First-principles data

Ni6PtFe in P4/mmm by PET-OMat-S (machine-learned potential) → bulk elastic modulus 193 GPa
PbEuTe2 in R-3m by PET-OMat-S (machine-learned potential) → bulk elastic modulus 36 GPa
SrCuPt in Imma by SevenNet-0 (machine-learned potential) → bulk elastic modulus 95 GPa
Cd2SeTe in P3m1 by AM05 → bulk elastic modulus 46 GPa
In3AgAu in C2 by MACE-MPA-0 (machine-learned potential) → bulk elastic modulus 46 GPa
Sn3CGe2 in Cm by PET-MAD-S 1.6 (machine-learned potential) → bulk elastic modulus 65 GPa
CrTiN2 in P4/mmm by MACE-MPA-0 (machine-learned potential) → bulk elastic modulus 210 GPa
PtCoLaSi2 in I-4m2 by PET-OMat-S (machine-learned potential) → bulk elastic modulus 117 GPa
HfV3Si4 in Pmm2 by PET-OMAD-S (machine-learned potential) → bulk elastic modulus 156 GPa
AlSc3N4 in Pm-3m by PET-OMAD-S (machine-learned potential) → bulk elastic modulus 214 GPa
SnSi3 in P-4m2 by PET-OMat-S (machine-learned potential) → bulk elastic modulus 69 GPa
Co3Mn5N2 in Pmm2 by PET-OMat-S (machine-learned potential) → bulk elastic modulus 140 GPa
NbSi in Cmmm by PBE → bulk elastic modulus 166 GPa
copper by EAM (force field) → bulk elastic modulus 139 GPa [measured: bulk modulus = 133 GPa (fcc)]
Ni2CoFe in Pmm2 by MEAM (force field) → bulk elastic modulus 198 GPa
beta-gallium nitride by GFN1-xTB (tight binding) → bulk elastic modulus 97 GPa [measured: GaN (hexagonal, P63mc): bulk modulus = 210 GPa (Voigt average of measured single-crystal stiffnesses)]